Computed values

Crystal  Space group  System  Method  Remark  Result
ScZr12Al3  P4/mmm  neutral Al vacancy (site 2 of 2), 32-atom cell, from the pure elements  DFT (PBEsol)  -  formation energy 3.50 eV
ZrBrCl  P21/m  sheet, 2 layers  r²SCAN+D3(BJ)-ATM  -  electron affinity 4.03 eV
Sc₂Pd₂Pt₂Zn₃  Cm  -  DFT (PBEsol)  -  reflectance at 589 nm 55.37 %; refractive index at 589 nm 2.600; extinction coefficient at 589 nm 3.216; refractive index at 193 nm 1.493; extinction coefficient at 193 nm 2.199
Fe₅Pt₂PdNi₂  Pmmm  -  PET-OMat-S (machine-learned potential)  -  formation energy -0.12 eV/atom
(110) Ba₅Mg surface  P4/mmm  thickness t = 6.1 Å  HISS  -  calculated band gap 0.00 eV
Li₂BeGe  F4̄3m  -  hybrid DFT (HSE06)  -  lattice constant a 5.792 Å; density 3.264 g/cm³; mean distance to the nearest neighbour 2.508 Å; mean distance from Ge to its 8 nearest neighbours 2.508 Å
ordered Ga₀.₅Al₀.₅Te₀.₃₇₅Se₀.₆₂₅  P3m1  P_Te center (site 1 of 3), 1/9 substitution  HISS  -  calculated widest gap near the Fermi level 0.707 eV; calculated gap between filled and empty levels 0.332 eV; largest spin moment on one atom 0.321 μB
Nb₅Te₄  I4/m  Re_Nb center (12-fold site), 1/25 substitution  DFT (r2SCAN)  doubtful: the cells may differ in a second way, such as a distortion that only some of them made, so their differences needn't come from the stated change  mean distance from the doped site to its 12 nearest neighbours 2.880 Å